Simulation summary

[mTASK] Ga₃Pt₂Sc₃(10-10) (No. 189), 12.2 Å film: D(E) averaged from about 0.2 eV below to about 0.2 eV above EF = 0.410 states/eV per atom
[PBEsol] Co₂PtW(100) (No. 119), 7.3 Å film: D(E) averaged from about 0.2 eV below to about 0.2 eV above EF = 1.198 states/eV per atom, spin polarization near the Fermi level = -30.88 %, largest single-site spin moment (m_max) = 1.165 μB
[HSEsol] NbSi₂Zr₂ (No. 127): D(E) averaged from about 0.2 eV below to about 0.2 eV above EF = 0.323 states/eV per atom
[r2SCAN] ordered Hf₀.₅Zr₁.₅S₃(010) (No. 12), 5.3 Å film: D(E) averaged from about 0.2 eV below to about 0.2 eV above EF = 0.438 states/eV per atom
[HSE06] Al₂ScSi₂(10-11) (No. 164), 9.3 Å film: D(E) averaged from about 0.2 eV below to about 0.2 eV above EF = 0.304 states/eV per atom
[PBEsol] AuGe₂Zr(100) (No. 129), 13.6 Å film: D(E) averaged from about 0.2 eV below to about 0.2 eV above EF = 0.573 states/eV per atom
[r2SCAN] AuMgPtSc(110) (No. 216), 6.9 Å film: D(E) averaged from about 0.2 eV below to about 0.2 eV above EF = 0.621 states/eV per atom
[LDA] Ga₂Ni₄SrY₂(110) (No. 12), 7.6 Å film: D(E) averaged from about 0.2 eV below to about 0.2 eV above EF = 0.832 states/eV per atom